the first transition state in the aqueous cleavage of the Al-P bond of AlCl2(H2O)-PH2 (a cluster model of AlP) by HF, 3 further explicit waters, etchant at 1 mol/L, a path on which the metal first binds the new group; at this point: 3 H transfers; B3LYP-D4/C-PCM; Al-P distance (bond to the leaving group) 2.446 Å; magnitude of the imaginary frequency 638 cm-1